Computed values

NiZr2S4 [Cm, no. 8] by r²SCAN -> √⟨u_a²⟩ of Ni at 298 K 0.085 Å, r.m.s. amplitude of vibration of nickel parallel to the b axis at 298 K 0.083 Å, u_rms of Ni along c at 298 K 0.091 Å, √⟨u_a²⟩ of Zr at 298 K 0.084 Å, r.m.s. amplitude of vibration of zirconium parallel to the b axis at 298 K 0.072 Å, u_rms of Zr along c at 298 K 0.073 Å
CaRuO4 [I41/amd] by r²SCAN -> u_rms of Ca along c at 298 K 0.105 Å, rms displacement of Ca perpendicular to c at 298 K 0.104 Å, u_rms of Ru along c at 298 K 0.096 Å, rms displacement of Ru perpendicular to c at 298 K 0.096 Å, u_rms of O along c at 298 K 0.124 Å, rms displacement of O perpendicular to c at 298 K 0.138 Å
WCo7 [P-6m2, no. 187] by r²SCAN -> u_rms of W along c at 298 K 0.062 Å, rms displacement of W perpendicular to c at 298 K 0.056 Å, u_rms of Co along c at 298 K 0.066 Å, rms displacement of Co perpendicular to c at 298 K 0.066 Å
Ca2AlWO6 [P2_1/c, no. 14] by r2SCAN+U -> √⟨u_a²⟩ of W at 298 K 0.050 Å, r.m.s. amplitude of vibration of tungsten parallel to the b axis at 298 K 0.051 Å, u_rms of W along c at 298 K 0.050 Å, √⟨u_a²⟩ of O at 298 K 0.074 Å, r.m.s. amplitude of vibration of oxygen parallel to the b axis at 298 K 0.078 Å, u_rms of O along c at 298 K 0.075 Å
Ag6PtF12 [R-3] by r²SCAN -> u_rms of Ag along c at 298 K 0.134 Å, rms displacement of Ag perpendicular to c at 298 K 0.143 Å, u_rms of Pt along c at 298 K 0.106 Å, rms displacement of Pt perpendicular to c at 298 K 0.115 Å, u_rms of F along c at 298 K 0.170 Å, rms displacement of F perpendicular to c at 298 K 0.171 Å
K3Mo2O7Br [P6_3/mmc, no. 194] by r²SCAN -> u_rms of Br along c at 298 K 0.141 Å, rms displacement of Br perpendicular to c at 298 K 0.201 Å
CrZrTaO6 [P4_2nm, no. 102] by r2SCAN+U -> u_rms of Cr along c at 298 K 0.051 Å, rms displacement of Cr perpendicular to c at 298 K 0.058 Å, u_rms of Zr along c at 298 K 0.057 Å, rms displacement of Zr perpendicular to c at 298 K 0.076 Å, u_rms of Ta along c at 298 K 0.053 Å, rms displacement of Ta perpendicular to c at 298 K 0.064 Å
CaZnSi2O6 clinopyroxene by r²SCAN -> √⟨u_a²⟩ of Si at 298 K 0.062 Å, r.m.s. amplitude of vibration of silicon parallel to the b axis at 298 K 0.067 Å, u_rms of Si along c at 298 K 0.061 Å, √⟨u_a²⟩ of O at 298 K 0.081 Å, r.m.s. amplitude of vibration of oxygen parallel to the b axis at 298 K 0.085 Å, u_rms of O along c at 298 K 0.079 Å